Calculated properties

formula; system; functional; remark; result
clean Ta(110); ordered monolayer of the phosphonic acid C6H7O3P (R-PO(OH)2 → RPO3* + H2, R = phenyl), coverage 4.35 molecules nm⁻², 2 per surface cell; rev-vdW-DF2; -; "⟨N_bonds⟩ (molecule–surface) 3 per molecule; average O–Ta bond length (molecule–surface) 2.06 Å"
bare Ga2O3(010) in its β phase; ordered monolayer of the carboxylic acid C7H6O2 (R-COOH → RCOO* + H*, R = phenyl, H* on a surface anion), coverage 2.91 molecules nm⁻², 2 per surface cell; rev-vdW-DF2; -; "⟨N_bonds⟩ (molecule–surface) 2 per molecule; average O–Ga bond length (molecule–surface) 2.03 Å"
pristine TiN(100); ordered monolayer of the phosphonic acid C7H9O3P (R-PO(OH)2 → RPO3H* + ½ H2, R = benzyl), coverage 3.2 molecules nm⁻², 2 per surface cell; rev-vdW-DF2; -; "⟨N_bonds⟩ (molecule–surface) 2 per molecule; average O–Ti bond length (molecule–surface) 2.09 Å"
bare m-ZrO2(001) surface; ordered monolayer of the thiol C6H6S (R-SH → RS* + H*, R = phenyl, H* on a surface anion), coverage 2.48 molecules nm⁻², 2 per surface cell; rev-vdW-DF2; -; "⟨N_bonds⟩ (molecule–surface) 2 per molecule; average S–Zr bond length (molecule–surface) 2.81 Å"
adsorbate-free rutile-type GeO2(110); ordered monolayer of the amine C6H7N (R-NH2 → RNH2*, R = phenyl), coverage 4.2 molecules nm⁻², 3 per surface cell; rev-vdW-DF2; "sensitive to the slab's thickness; not every molecule is bonded to the surface"; "⟨N_bonds⟩ (molecule–surface) 0.67 per molecule; average N–Ge bond length (molecule–surface) 2.11 Å"
bare Mo(110); ordered monolayer of the carboxylic acid C11H5F17O2 (R-COOH → RCOO* + ½ H2, R = 1H,1H,2H,2H-perfluorodecyl), 3.58 molecules per nm², 1 per cell; rev-vdW-DF2; a carboxylate has bent over, and binds through its carbon too; ⟨N_bonds⟩ (molecule–surface) 6 per molecule
clean Pt(111); ordered monolayer of the carboxylic acid C3H6O2 (R-COOH → RCOO* + ½ H2, R = ethyl), coverage 4.28 molecules nm⁻², 2 per surface cell; rev-vdW-DF2; -; "⟨N_bonds⟩ (molecule–surface) 2 per molecule; average O–Pt bond length (molecule–surface) 2.12 Å"
fully OH-capped 4H-SiC(0001) surface, one OH per topmost Si; ordered monolayer of the aminosilane C11H19NSi (O-H* + R-SiMe2(NMe2) → O-SiMe2R* + HNMe2, R = benzyl), coverage 2.04 molecules nm⁻², 1 per surface cell; rev-vdW-DF2; on the hexagonally stacked one of this polytype's two terraces; "⟨N_bonds⟩ (molecule–surface) 1 per molecule; adsorbate–substrate bond distance r(Si–O) 1.68 Å"